DFT results

compound, space group, system, method, remark, result
Zr₂WN₄, "P2₁/m, no. 11", -, DFT-r2SCAN, -, formation energy from the elements -1.29 eV atom⁻¹
Co₃Pt₄Sb, "I4/mmm, no. 139", -, DFT-r2SCAN, -, mean atomic volume 14.6 Å³/atom
LuFe, "Cmcm, no. 63", -, DFT-r2SCAN, -, formation energy from the elements 0.07 eV atom⁻¹
CaMgO2, Pmmn, -, DFT-r2SCAN, -, net magnetic moment μ 0.00 μB/atom
Zr₂SiN₄, "Cmmm, no. 65", -, DFT-r2SCAN, -, formation energy from the elements -1.53 eV atom⁻¹
MnRu, "Pm-3m, no. 221", -, DFT-r2SCAN, -, largest local moment 3.41 Bohr magnetons; magnetic polarization J 1.37 T; absolute spin polarisation at the Fermi level 62 %; energy gain of the FM state over the most stable alternative spin configuration 28 meV per magnetic atom
LaBi₃O₆, "Cm, no. 8", -, r²SCAN+rVV10, -, ρ_calc 8.08 g/cm³; E_compound − E_competing phases 15 meV atom⁻¹; energy of cohesion 4.86 eV atom⁻¹
Ti3MnRu2O, Fd-3m, "double counting: fixed, bands: pbesol, kelvin: 600", PBEsol+DMFT at 600 K with a fixed double counting, -, share of the density of states projected onto magnetic ions at the poorer gap edge in dynamical mean-field theory (0 if there is no gap or a wide band sets it) 0.00 %
K₂LiCrH₆, "P-3m1, no. 164", -, DFT-HSE06, -, calculated E_gap 4.76 eV
MoBr₂F, "C2/c, no. 15", -, r²SCAN+U+rVV10, -, energy of the lowest non-altermagnetic order relative to the lowest altermagnetic order -14.9 meV per magnetic atom
HfNbFe₃Al, "R3m, no. 160", -, DFT-PBEsol, -, mean atomic volume 13.7 Å³/atom
ReSi₁₈N₃₀H₁₁, "P1, no. 1", -, DFT-r2SCAN, -, calculated E_gap 0.90 eV
Cd₃SnP₂S₂, "P-4, no. 81", -, r²SCAN+rVV10, -, ρ_calc 4.81 g/cm³; E_compound − E_competing phases 5 meV atom⁻¹; energy of cohesion 3.06 eV atom⁻¹
LiTa3N4, Pmma, (201) surface, DFT-r2SCAN, -, work function φ 3.23 eV
HfMo₂Mn, "P3m1, no. 156", -, DFT-r2SCAN, -, largest local moment 3.04 Bohr magnetons; magnetic polarization J 0.00 T; absolute spin polarisation at the Fermi level 0.00 %; energy gain of the FM state over the most stable alternative spin configuration -112 meV per magnetic atom
La5V2O12, C2, -, r²SCAN+DMFT at 600 K, -, share of the density of states projected onto magnetic ions at the poorer gap edge in dynamical mean-field theory (0 if there is no gap or a wide band sets it) 27 %
Na₂ZrO₃, "C2/c, no. 15", -, DFT-HSE06, -, formation energy from the elements -2.66 eV atom⁻¹
ZnIn₂GeN₄, "Pmn2₁, no. 31", -, DFT-r2SCAN, -, net magnetic moment μ 0.00 μB/atom
BaRh₂Ge₂As₄, "P2₁/c, no. 14", -, DFT-r2SCAN, -, formation energy from the elements -0.47 eV atom⁻¹
ScBrCl, "P6₃mc, no. 186", -, r²SCAN+rVV10, -, shear elastic modulus 17 GPa; Young modulus 42 GPa
Zn₄Te₃Se, "I-42m, no. 121", -, "HSE06's gap, shifted by Allen-Heine-Cardona theory (r²SCAN) and a learned potential's expansion (of a structure that only it relaxed)", -, "E_g (300 K, r2SCAN phonons) 2.01 eV"
Fe6NiIr3, R3m, (10-17) surface, DFT-r2SCAN, -, specific surface energy 2.30 J m-2
ScWAs3, P21/m, -, r²SCAN+rVV10, -, ρ_calc 8.10 g/cm³; E_compound − E_competing phases 103 meV atom⁻¹; energy of cohesion 4.96 eV atom⁻¹; D(E_F) 0.32 per eV per atom
BiTi₂O₆, "P2₁2₁2, no. 18", -, r²SCAN+rVV10, -, ρ_calc 6.45 g/cm³; E_compound − E_competing phases 45 meV atom⁻¹; energy of cohesion 5.89 eV atom⁻¹
KNa₁₃LaTcSi₄O₂₀, "I-4, no. 82", -, DFT-r2SCAN, -, mean atomic volume 13.3 Å³/atom
AlSi, "Pmma, no. 51", -, DFT-r2SCAN, -, formation energy from the elements 0.05 eV atom⁻¹
Sc₈Zr₃S₁₃, "P-1, no. 2", -, r²SCAN+rVV10, -, ρ_calc 3.89 g/cm³; E_compound − E_competing phases 40 meV atom⁻¹; energy of cohesion 5.94 eV atom⁻¹; D(E_F) 0.39 per eV per atom
Mg3ZrO5, C2/m, -, DFT-r2SCAN, -, ρ_calc 4.57 g/cm³; E_compound − E_competing phases 46 meV atom⁻¹; energy of cohesion 5.96 eV atom⁻¹
La₂NbO₅, "C2/m, no. 12", -, DFT-r2SCAN, the magnetic order is undecided, net magnetic moment μ 0.00 μB/atom
Tl₃In₂O₅(OH)₅, "Pnma, no. 62", -, r²SCAN+rVV10, -, K_0 105 GPa
CuInSn₂SiN₄, "Pc, no. 7", -, r²SCAN+rVV10, -, formation energy from the elements -0.23 eV atom⁻¹
MgAl3GeN5, P21, -, DFT-r2SCAN, -, ρ_calc 3.77 g/cm³; E_compound − E_competing phases 15 meV atom⁻¹; energy of cohesion 5.29 eV atom⁻¹